Formula	Symmetry	System	Method	Remark	Result
ZrTi2Ru3	P4/mmm	-	GGA-PBEsol	-	bulk elastic modulus 219 GPa
Sc4Si3	I-43d	-	DFT-LDA	-	DOS within ~0.4 eV of EF 0.547 states/eV per atom
Cl3 Cs2 I1 Mg1	Immm, orthorhombic	-	r²SCAN	-	orientationally averaged electronic relative permittivity εr,∞ 2.696; static refractive index n(0) averaged over directions 1.642
Cd1 Mg4 S1 Se4	I-4m2, tetragonal	-	r²SCAN	-	lattice parameter a 4.200 Å; unit-cell parameter c 29.49 Å; crystal density 3.559 g/cc; average distance from each atom to its closest neighbor 2.550 Å
B1 Ga2 P3	P3m1, trigonal	(0001) plane strained biaxially by -1.5%	LMBJ	-	computed band gap Eg 1.47 eV
C2 Ge1 Si1	R3m, rhombohedral	[0001] axis strained uniaxially by -0.5%	r²SCAN	-	frequency of the lowest Γ-point optical mode (negative values denote imaginary frequencies) 175.6 cm^-1; directionally averaged lattice thermal conductivity κL at 300 K 198.2 W m-1 K-1; phonon thermal conductivity κph in the plane normal to c at 300 K 228.3 W m-1 K-1; lattice thermal conductivity in the c direction at 300 K 138.1 W m-1 K-1; orientation-averaged phonon thermal conductivity at 300 K for isotopically pure material 261.4 W m-1 K-1
Al1 Co1 Ru1 Ta1	P4mm, tetragonal	-	HSE	doubtful: it includes the strain energy of another functional's geometry	E_f -0.47 eV per atom
WC-type ruthenium monoboride	-	-	PET-OMAD-S (machine-learned potential)	without LO-TO splitting	highest optical phonon frequency at Γ 574 cm^-1
tetragonal manganese mononitride	-	-	GGA-PBEsol	-	average volume per atom 8.5 A^3/atom
Ta2Ti2CN3	P3m1	-	PBEsol+SOC	-	DOS within ~0.2 eV of EF 0.617 states/eV per atom; largest local spin magnetic moment μ_spin 0.431 Bohr magnetons; highest atom-resolved orbital moment mL in absolute value 0.009 Bohr magnetons
hexagonal close-packed iridium	-	(11-20) plane strained biaxially by +2.4%	OFR2	-	DOS within ~0.2 eV of EF 1.249 states/eV per atom; Fermi-surface average of vF 5.150 10⁵ m/s; strain energy per atom 34.23 meV/atom; mean in-plane normal stress in the tension-positive convention 15.69 GPa
Sn2SiGeO8	I-4m2	-	r²SCAN+D3(BJ)-ATM	without LO-TO splitting	highest optical phonon frequency at Γ 976 cm^-1
F1 Te1 Y1	C2/m, monoclinic	-	r²SCAN	-	max. Γ phonon freq. (computed cell) 413.5 cm^-1
Ta2Ru2PtCo3	C2/m	-	GGA-PBEsol	-	frequency of the lowest Γ-point optical mode (negative values denote imaginary frequencies) 69.75 cm^-1; electron-phonon coupling constant λ 0.351; electronic MFP λe (T = 300 K) 5.596 nm
BaSrCa2O2Te2	P3m1	-	HSE	-	E_f -2.15 eV per atom
Bi2 Ga4 Se1 Sn1	I-42m, tetragonal	-	vdW-DF-cx	-	average volume per atom 29.4 A^3/atom